Computed values

- wurtzite GaN in P63mc, Li substitutional on Ga paired with an As substitutional on N, charge +1, spin 1/2, about C1 symmetry, nucleus: Ga with 4 N at 1.93 to 1.97 Å and 1 Li at 2.58 Å, 4.12 Å from the atom with the most spin: HSE06 (remark: a lower, rearranged state exists; the isotropic part lacks core polarization) gallium-69 hyperfine parameter along the principal axis of weakest coupling -19.9 MHz, ⁶⁹Ga principal hyperfine coupling constant (second largest in magnitude) -24.9 MHz, ⁶⁹Ga A-tensor eigenvalue of largest magnitude -26.0 MHz